Computed values

According to TASK, CuNCO (Cm) (uniaxial strain ∥ [010]: +1.2%) (remark: doubtful) has a hole mass (harmonic mean over directions) of 3.871 m_e. At the HSE06 level, BaBiPO6 (P312) (remark: doubtful) shows a hole mass (harmonic mean over directions) of 5.602 m_e. According to BEEF-vdW, C8H2Cl4O4 (C2/m) (under an applied pressure of 3 GPa) has a hole mass (harmonic mean over directions) of 3.849 m_e. According to r2SCAN+D3(BJ), C6H2B2Cl2Se4 (P-1) (-2% (001) biaxial strain) (remark: doubtful) has a hole mass (harmonic mean over directions) of 2.331 m_e. According to r2SCAN, ScBi3Sb2Se9 (P3m1) has a hole mass (harmonic mean over directions) of 0.902 m_e. According to SCAN+rVV10, InAlO3 (R3c) has a hole mass (harmonic mean over directions) of 2.654 m_e. At the r2SCAN level, ZnTe (P6_422) (-2% (10-10) biaxial strain) shows a hole mass (harmonic mean over directions) of 0.191 m_e, an energy relative to the unstrained cell of 7.693 meV/atom and a mean in-plane stress, positive in tension of -2.354 GPa. In experiments on unstrained ZnTe (zincblende, F-43m), the hole mass is 0.6 m_e. According to HLE16, Tl3AgH4 (Imm2) has a hole mass (harmonic mean over directions) of 0.477 m_e. At the r2SCAN level, orthorhombic SrSnO3 (Pnma) (+5.4% shear strain between [001] and [010]) shows a hole mass (harmonic mean over directions) of 1.796 m_e, an energy relative to the unstrained cell of 10.74 meV/atom and a shear stress of 4.790 GPa. According to MGGAC, Ba4N2HCl (R-3m) has a hole mass (harmonic mean over directions) of 1.823 m_e. According to HSE06, MgLa2O4 (Cmce) (remark: doubtful) has a hole mass (harmonic mean over directions) of 1.740 m_e. According to HSE06, RbKC2O2 (Cmcm) (remark: doubtful) has a hole mass (harmonic mean over directions) of 2.626 m_e. At the r2SCAN level, YBiO2Se (Cmcm) shows a hole mass (harmonic mean over directions) of 0.631 m_e. According to r2SCAN+D3(BJ), C4Se6 (P2_1/c) (remark: doubtful: it relaxed to a cell whose proportions differ from the given one's by over 8%) has a hole mass (harmonic mean over directions) of 1.881 m_e. At the HSE06+D3 level, LaFCl2 (R3m) shows a hole mass (harmonic mean over directions) of 1.236 m_e. At the PBEsol level, LiIn3As2S2 (P-4m2) shows a hole mass (harmonic mean over directions) of 0.128 m_e, a shear modulus (Hill average) of 21.17 GPa, a Young's modulus (Hill average) of 55.04 GPa, an elastic constant C11 of 92.23 GPa and an elastic constant C12 of 24.12 GPa. According to rVV10, C4H12Ag2N4O8Pt (P2_1/c) (under an applied pressure of 1.5 GPa) (remark: doubtful) has a hole mass (harmonic mean over directions) of 0.873 m_e. According to r2SCAN, an ultrathin sheet of ScSb3Se4Te2 (uniaxial strain of +3% in the sheet plane, transverse to the shortest primitive vector) has a hole mass (harmonic mean over directions) of 0.578 m_e, an energy relative to the unstrained cell of 4.289 meV/atom and a uniaxial stress, positive in tension of 1.558 N/m. At the PBEsol level, UZn2P2O10 (C2/m) (remark: doubtful) shows a hole mass (harmonic mean over directions) of 2.192 m_e. At the PBEsol level, K2GeCl6 (I4/m) (remark: doubtful) shows a hole mass (harmonic mean over directions) of 1.907 m_e. According to r2SCAN, SrPbSn2O6 (I-42m) (-1.5% (100) biaxial strain) has a hole mass (harmonic mean over directions) of 1.522 m_e, a median energy of the optical transitions of 7.970 eV, an energy relative to the unstrained cell of 6.390 meV/atom and a mean in-plane stress, positive in tension of -4.908 GPa. At the r2SCAN-L level, SnGeSi6 (I-4) (+2.4% (100) biaxial strain) shows a hole mass (harmonic mean over directions) of 0.175 m_e. According to HLE17, BaSrCa2Te8 (P422) has a hole mass (harmonic mean over directions) of 0.424 m_e. According to rev-vdW-DF2, SnSi3O6 (R3) (remark: doubtful: two programs disagree under rev-vdW-DF2) has a hole mass (harmonic mean over directions) of 0.545 m_e. According to r2SCAN, alpha-SrAl2O4 has a hole mass (harmonic mean over directions) of 4.025 m_e. According to LAK, Cu2MoO4 (Fd-3m) (remark: doubtful) has a hole mass (harmonic mean over directions) of 2.709 m_e. According to r2SCAN+rVV10, C4Br2F6Te (C2/c) (under an applied pressure of 3 GPa) has a hole mass (harmonic mean over directions) of 1.597 m_e. According to r2SCAN, K3AsS4 (I-42m) (remark: doubtful) has a hole mass (harmonic mean over directions) of 5.542 m_e. According to MGGAC, C10H10O4S2 (P-1) (under an applied pressure of 6 GPa) has a hole mass (harmonic mean over directions) of 1.125 m_e. At the PBEsol level, Zr4PdPtNi2Si4 (Pm) shows a hole mass (harmonic mean over directions) of 0.878 m_e. According to PBEsol, layered perovskite Sr2Nb2O7 (Cmc2_1) (-2.4% strain along [001], no Poisson relaxation) (remark: doubtful) has a hole mass (harmonic mean over directions) of 2.413 m_e. At the PBEsol level, SrAu2SiS4 (I222) shows a hole mass (harmonic mean over directions) of 0.406 m_e.